{"compound": "Nb4VIr5 intermetallic", "space_group": "P4/mmm", "method": "DFT-LDA", "electronic DOS in a window of about ±0.2 eV centered on the Fermi energy [states/eV per atom]": 0.913}
{"compound": "Ni3Au2CuSn6 intermetallic", "space_group": "P-31m", "system": "(10-10) surface plane, 6.1 Å film", "method": "HSE06 hybrid DFT", "electronic DOS in a window of about ±0.2 eV centered on the Fermi energy [states/eV per atom]": 0.383}
{"compound": "PtCuAl intermetallic", "space_group": "F-43m", "system": "(110) surface plane, 4.1 Å film", "method": "vdW-DF3-opt1", "electronic DOS in a window of about ±0.2 eV centered on the Fermi energy [states/eV per atom]": 0.389}
{"compound": "LaPtPdAl2 intermetallic", "space_group": "P4/nmm", "method": "HSE12s", "electronic DOS in a window of about ±0.2 eV centered on the Fermi energy [states/eV per atom]": 0.592}